Calculated properties

We ran PET-OMat-S (machine-learned potential) on the Sc-Ni-Cu-Zn compound ScNiCuZn (space group F-43m, no. 216) and found that its bulk modulus K is 112 GPa.
When MgSbS (space group Pmn2_1, no. 31) is calculated with MACE-MPA-0 (machine-learned potential), the bulk modulus K is 49 GPa.